Simulation summary

When ordered CaI0.5Br1.5 (R-3m) is calculated with r2SCAN+rVV10, the electron band mass is 0.73 m0.